1. amorphous mixed oxide of indium, gallium and zinc in the atomic proportions 1:4:1, O atom (bonded to 1 In and 2 Ga; 2.99 Å from the defect) at an O vacancy (charge 0; the missing O was bonded to 3 Ga and 1 Zn; nearest metals Ga at 1.4 Å, Ga at 1.8 Å, Ga at 2.4 Å, Zn at 2.5 Å and Ga at 3.7 Å): DFT (r2SCAN) (remark: such values missed their lab check; a learned potential made the glass) C_Q(¹⁷O) 5.49 MHz, η<sub>Q</sub> 0.21
2. amorphous In-Ga-Zn oxide (In:Ga:Zn = 1:2:1), O atom (bonded to 3 Ga; 3.30 Å from the defect) at an O vacancy holding one H (charge -1; as H on metal; the missing O was bonded to 1 In and 2 Zn; nearest metals Zn at 1.7 Å, Zn at 1.9 Å, In at 2.3 Å, Ga at 3.3 Å and Ga at 3.7 Å): DFT (r2SCAN) (remark: such values missed their lab check; a learned potential made the glass; metals trap two of the electrons, and in HSE06 such forms are almost never as stable as charge +1) C_Q(¹⁷O) 4.50 MHz, η<sub>Q</sub> 0.12